* PtSn4-type Sn4Ir, ε_biax = -0.75% in the (001) plane: r2SCAN average in-plane stress (tensile positive) -1.174 GPa
* Al4YPr (F-43m), ε_biax = -1% in the (001) plane: PBE average in-plane stress (tensile positive) -1.747 GPa
* willemite-II trisilicon tetranitride, ε_biax = +1.2% in the (111) plane: PBEsol average in-plane stress (tensile positive) 7.057 GPa
* CaCu5 (P6/mmm), +0.5% biaxial strain in the (11-20) plane: PBEsol (remark: doubtful) average in-plane stress (tensile positive) 0.952 GPa
* W2Mo3N5 (P-6m2), -1.6% biaxial strain in the (0001) plane: PBEsol average in-plane stress (tensile positive) -12.02 GPa
* Sn8AuPd (C222), ε_biax = +1% in the (001) plane: PBE average in-plane stress (tensile positive) 0.740 GPa
* BiMn2CuTe4 (Cm), ε_biax = +4.5% in the (010) plane: MACE-MPA-0+D3(BJ) (machine-learned potential) (remark: doubtful: it relaxed to a cell whose proportions differ from the given one's by over 8%) average in-plane stress (tensile positive) 0.311 GPa
* Ge2Ga2Te5 (P-3m1), (0001) in-plane biaxial strain of +2.4%, no out-of-plane cell relaxation: rev-vdW-DF2 average in-plane stress (tensile positive) 2.176 GPa
* AlGa2ScO6 (R3), ε_biax = +1.5% in the (0001) plane: PBE average in-plane stress (tensile positive) 6.085 GPa